DFT results

formula & space group & system & theory & result \\
\hline
ZnCd₅Se₆ & No. 156 & constrained to the Cd₅ZnS₆ lattice & hybrid DFT (HSE06) & theoretical E_gap 1.83 eV \\
BaZn3Si & R3m & - & DFT (r2SCAN) & theoretical E_gap 0.00 eV \\
MgCaO₂ & No. 59 & +0.8% biaxial strain parallel to (001) & HLE17 & theoretical minimum direct band gap 5.211 eV \\
AlPOTeSe₂ & No. 1 & - & MACE-MPA-0 (machine-learned potential) & transverse wave speed cT in a polycrystalline solid 1.943 km s⁻¹; θD from elastic constants 214.1 K \\